Computed values

[DFT-r2SCAN] orthorhombic Ba2InSbSe5 in Cmc21, no. 36: net magnetization = 0.00 μB/atom
[DFT-r2SCAN] orthorhombic NaBaH3 in Imma, no. 74: bulk modulus B = 23 GPa